First-principles data

compound  system  method  remark  segregation energy at the most stable site, relative to a substitutional site in bulk Mo (negative = favorable segregation) [eV]
F at the bcc-Mo Σ17 (530)[001] symmetric tilt grain boundary  areal solute density 1/0.87 nm⁻²  r2SCAN  this method missed its lab check  -2.38